Computed values

Compound, Space group, System, Theory, Result
TaNb, P21/m, -, PBEsol+DMFT, largest long-lived d-shell local moment in the paramagnetic state 0.136 Bohr magnetons; largest instantaneous d-electron local moment 1.735 Bohr magnetons; ratio of the quasiparticle effective mass to the band mass 1.054
CaIn2La4N2Sr, "I4/mmm, tetragonal", -, HISS, calculated band gap 0.00 eV
CdIn2Se2Te2, "C2, monoclinic", -, DFT-r2SCAN, mean nearest-neighbour (NN) distance of indium for a coordination number of 4 2.712 Å
NiAlGe (nickel aluminum germanide), "F-43m, cubic", at 16 GPa, DFT (LDA), lowest optical-branch frequency at the BZ center (negative for an imaginary mode) 255.2 cm⁻¹